With r²SCAN, we obtain for SrNi<sub>2</sub>AsP in I4mm an electronic DOS at the Fermi energy of 0.61 per eV per atom. With r²SCAN, we obtain for Ni2InSe2S in Cc an electronic DOS at the Fermi energy of 0.14 per eV per atom. With r²SCAN, we obtain for LaPd2Cu in Pnma an electronic DOS at the Fermi energy of 0.33 per eV per atom. With r²SCAN, we obtain for Ti<sub>2</sub>Nb<sub>3</sub>B<sub>6</sub> in Cmmm an electronic DOS at the Fermi energy of 0.20 per eV per atom. With r²SCAN, we obtain for TaOs<sub>3</sub>Be<sub>8</sub> in P3m1 an electronic DOS at the Fermi energy of 0.22 per eV per atom. Calculations on Mn3Al4 in C2/m with r²SCAN yield an electronic DOS at the Fermi energy of 0.53 per eV per atom. With r²SCAN, we obtain for CrFeSi in Cmmm an electronic DOS at the Fermi energy of 0.48 per eV per atom. With r²SCAN+rVV10, we obtain for BaAgZnSb2 in I-4m2 an electronic DOS at the Fermi energy of 0.34 per eV per atom. With r²SCAN, we obtain for YRuP in P-62m an electronic DOS at the Fermi energy of 0.27 per eV per atom. With r²SCAN, we obtain for LaRu<sub>2</sub>Al<sub>2</sub>B in P4/mmm an electronic DOS at the Fermi energy of 0.32 per eV per atom. With r²SCAN, we obtain for V2RhIr9 in P4/mmm an electronic DOS at the Fermi energy of 0.79 per eV per atom. With r²SCAN, we obtain for Mg<sub>2</sub>AgIn<sub>2</sub> in Amm2 an electronic DOS at the Fermi energy of 0.34 per eV per atom.